Simulation summary

1. monoclinic HfO2 in P21/c, C on O's site, on the O site with 3 Hf neighbours at a mean 2.08 Å, net spin 1 μB at charge +3 and 0 μB at charge +2: HISS (remark: it has rearranged away from the named sites; one charge is never the lowest (negative U); the spin is unsure; the host also self-traps holes; such barriers missed their lab check, and real ones can be far lower) classical capture barrier from the configuration-coordinate curves (hole capture at charge +2) 1.05 eV, Marcus capture barrier (hole capture at charge +2) 1.13 eV